Simulation summary

* YWN2 (space group Pnma), (012) surface: r2SCAN vacuum work function 3.70 eV
* Ca2BeSi2O7 (space group P-42_1m, no. 113), (101)-oriented surface: r2SCAN γ_surf 1.12 J/m^2
* RhPdSn (space group Pnma, no. 62), (100)-oriented surface: r2SCAN vacuum work function 4.62 eV
* SrMg4Ga2 (space group Cmmm), (131) surface: r2SCAN vacuum work function 3.71 eV
* WMoC2 (space group Pmm2, no. 25): Eliashberg theory (on r2SCAN's linear response, with PBEsol's spin-orbit correction) electronic heat capacity coefficient calculated with r2SCAN, after any correction for spin-orbit interaction 1.92 mJ/(mol K²), anisotropic Eliashberg Tc (r2SCAN, with any spin-orbit correction) 0.0 K, λ 0.18, isotropic Migdal–Eliashberg critical temperature 0.0 K, λ⟨ω²⟩ (r2SCAN, with any SOC correction) 572 meV², logarithmic average phonon frequency ω_log in r2SCAN, including any spin-orbit correction 43.1 meV [observed: WMoC2 (hexagonal, P-6m2): superconducting temperature = 6.8 K (polycrystal, magnetic susceptibility)]
* Bi2WO6 (space group Aea2, no. 41), gap: HSE06, wavelength: 532, pitch: 239, height: 266: r2SCAN with the gap of HSE06, with independent particles n (film, λ = 532 nm) 2.44, imaginary refractive index k of the film at 532 nm 0.00
* A-site-ordered perovskite SrCu3Sn4O12: r2SCAN+U+rVV10 theoretical density 6.94 g/cm3, E_hull (compound itself excluded from the hull) 3 meV/atom
* SrMgMn(PO4)2 (space group P-1, no. 2), (01-1)-oriented surface: r2SCAN+U γ_surf 0.53 J/m^2
* AgGa5S8 (space group P-42m): r2SCAN magnetic moment per atom 0.00 μB per atom
* L10 NiCu (space group P4/mmm): r2SCAN cell volume per atom 10.9 Å^3/atom
* ZrTe3 (space group P21/m): rev-vdW-DF2 formation enthalpy -0.72 eV/atom
* ScTeSe (space group Cmcm, no. 63): r2SCAN+rVV10 formation enthalpy -1.43 eV/atom